GeSi3 (No. 115), yttrium at the germanium position, chemically ordered alloy by r²SCAN with HSE06 band edges (remark: less sure for a partly filled d or f shell; this method missed its lab check) => acceptor ionization energy (0/-1) 0.14 eV, transition level ε(0/-1) measured down from the CBM 0.78 eV
amorphous mixed oxide of indium, gallium and zinc in the atomic proportions 4:1:1, O atom (neighbours Ga at 1.92 Å (which has 4 O), Ga at 1.96 Å (5 O), Zn at 1.99 Å (4 O), In at 2.27 Å (6 O)), melt-quench model no. 4, without defects, 1 eV smearing, energy calibration from the experimental ZnO peak position by r²SCAN with a full core hole (remark: such values missed their lab check; a learned potential made the glass) => O K-edge absorption threshold (taken at a cross-section of 0.25 Mb) 532.74 eV, centre of gravity of the oxygen K-edge X-ray absorption spectrum over 528–548 eV 538.60 eV, position of the 1st of 2 absorption peaks at the O K edge 534.9 eV, energy of the 2nd of 2 peaks in the O K-edge XANES 537.6 eV
zinc-blende SiGe, carbon interstitial, an ordered alloy, charge +1, spin 1/2, about C2v symmetry, nucleus: Ge with 4 Si at 2.38 to 2.40 Å, 3.33 Å from the atom with the most spin, mean of 4 alike by DD-PBE0 on HSE06 geometries (remark: sensitive to the k-mesh) => net spin within the atom's Voronoi cell 0.035 electrons
MoO2(CH3)Cl* on Mo(111) by rev-vdW-DF2 (remark: some starts fell apart, so it may be short-lived) => Mo–Cl bond distance in the adsorbate 2.57 Å, Mo–O bond distance in the adsorbate 2.04 Å
dissociation step Al(N(CH3)2)I_ads → Al(N(CH3)2)_ads + I_ads at the Al/Sc-terminated (111) face of Al3Sc by harmonic transition-state theory on optB88-vdW//rev-vdW-DF2 (remark: the same calculation in rev-vdW-DF2 missed its lab check on barriers) => lg(k_fwd/s⁻¹) at 200 °C 10.6, lg(k_fwd/s⁻¹) at 300 °C 11.2, lg(k_fwd/s⁻¹) at 400 °C 11.6, log10 of the reverse rate coefficient in s⁻¹ per surface site at 300 °C, for unit coverages of the reacting species 11.1
H2O adsorbed on the N-terminated (10-11) surface of ε-TaN by RPBE//rev-vdW-DF2 (remark: the same calculation in rev-vdW-DF2 missed its lab check) => adsorbate binding energy (negative = attractive) -0.82 eV
nitrogen impurity at the CSL Σ3 (112)[1-10] symmetric tilt boundary in face-centred cubic rhodium, solute concentration at the boundary of 1 atom/0.71 nm² by r²SCAN (remark: not checked against measurements) => energy change on moving the solute from an interstitial site in bulk Rh to its most stable site on either fracture surface -2.43 eV
amorphous In-Ga-Zn oxide (In:Ga:Zn = 2:2:1), In atom (bonded to 6 O; 2.53 Å from the defect) at interstitial H (charge -1; as a hydroxyl; nearest metals Ga at 2.3 Å, In at 2.5 Å, In at 2.7 Å, In at 2.9 Å and Zn at 3.2 Å) by LAK on r²SCAN geometries (remark: such values missed their lab check, which had only other elements; a learned potential made the glass; metals trap two of the electrons, and in HSE06 such forms are almost never as stable as charge +1) => nuclear quadrupole interaction constant C_Q(¹¹⁵In) -255 MHz
gaseous GeCl3(NSi2H6), name: trichloro(disilylamino)germane by ωB97M-V//ωB97X-D3(BJ) (remark: not checked against measurements) => ionisation energy (vertical) 10.13 eV, adiabatic ionization energy 9.46 eV, E(neutral) − E(anion) with both at the neutral equilibrium geometry 0.11 eV, EA (adiabatic) 1.71 eV, anion vertical electron detachment energy (VEDE) 3.59 eV
amorphous In-Ga-Zn oxide (In:Ga:Zn = 5:1:6), Zn atom (bonded to 4 O; 3.48 Å from the defect) at an O vacancy (charge 0; the missing O was bonded to 2 In and 1 Ga; nearest metals Ga at 1.5 Å, In at 1.8 Å, Zn at 3.2 Å, In at 3.3 Å and Zn at 3.4 Å) by r²SCAN (remark: not checked against measurements; a learned potential made the glass; includes a lasting rearrangement of the glass; with the core hole its sign may differ) => initial-state Zn 1s core-level shift (CLS) from the mean Zn binding energy in the defect-free film 0.17 eV, Zn 1s BE shift (initial state only, same atom, defective minus pristine) -0.10 eV
amorphous In-Zn oxide (In:Zn = 1:5), In atom (bonded to 6 O; 3.44 Å from the defect) at interstitial H (charge -1; as a hydroxyl; nearest metals Zn at 2.3 Å, Zn at 2.3 Å, Zn at 2.6 Å, Zn at 2.7 Å and Zn at 2.9 Å) by LAK on r²SCAN geometries (remark: such values missed their lab check, which had only other elements; a learned potential made the glass; it may ionize in a larger cell; metals trap two of the electrons, and in HSE06 such forms are almost never as stable as charge +1) => nuclear quadrupole interaction constant C_Q(¹¹⁵In) 214 MHz
aqueous conversion of [Ti(C6H5O7)(OH)(H2O)2] (distorted octahedral, singlet, ligand bound by 1 alcohol O and 2 carboxyl O, protonated at carboxyl O) to [Ti(C6H6O7)(OH)2(H2O)2] (octahedral, singlet, ligand bound by 1 alcohol O and 1 carboxyl O, protonated at carboxyl O ×2), balanced by liquid water; ligand, in any protonation state: citrate by r²SCAN-D4/SMD//B3LYP-D4 with no outer waters (remark: not checked against measurements) => Gibbs energy change under standard-state conditions at 25 °C 14.5 kJ mol⁻¹
an isolated pair of neutral F and In atoms, lowest electronic state found, relative to the separate atoms by scalar-relativistic r²SCAN (remark: not checked against measurements) => interaction energy at a separation of 0.2 Å 8194.5 eV, interaction energy at a separation of 0.25 Å 5047.3 eV, interaction energy at a separation of 0.3 Å 3305.8 eV, interaction energy at a separation of 0.35 Å 2289.9 eV, interaction energy at a separation of 0.4 Å 1650.0 eV, interaction energy at a separation of 0.45 Å 1204.5 eV
borosilicate glass with a 4:15 molar ratio of boron to silicon (model composition Si30B8O72), reaction Si-O + H2O → Si-OH + H-O of one molecule with one Si-O bond, for one representative 1.63 Å Si–O bond, attacked Si coordinated by 4 O, leaving O by 2 Si, Si–O–Si angle 124° by r²SCAN+rVV10 (remark: not checked against measurements; the glass is a bond-switching model) => pre-reaction complex (PRC) formation energy from the free gas molecule and the empty glass host -0.61 eV
a 6-atom Pt cluster on Cu(111), lowest form found, unreacted with the surface by RPBE (remark: the same calculation in r2SCAN+rVV10 missed its lab check; a larger cell may hold a lower, longer shape) => −E_form per atom of the adsorbed cluster, relative to isolated adatoms (positive = stable) 0.54 eV, adatom detachment energy (one atom, final state an isolated adatom) 1.12 eV, per-atom energy with the bulk metal as zero 0.46 eV, per-atom atomisation energy of the adsorbed cluster into gas-phase atoms, leaving the clean slab 4.37 eV, E_4 + E_2 − EN (adsorbed clusters, N the total number of atoms) 1.51 eV, E_3 + E_3 − EN (adsorbed clusters, N the total number of atoms) 1.14 eV
zinc monoxide, iron at the zinc position, charge +1, spin 5/2, about C3v symmetry, nucleus: O with 1 Fe at 1.90 Å and 3 Zn at 2.03 Å, 1.9 Å from the atom with the most spin, mean of 4 alike by DD-PBE0 on HSE06 geometries => isotropic ¹⁷O hyperfine constant A_iso -11.5 MHz, oxygen-17 anisotropic hyperfine constant b, defined by A∥ = a + 2b -2.10 MHz, ¹⁷O quadrupolar coupling constant CQ -0.26 MHz, net spin within the atom's Voronoi cell 0.177 electrons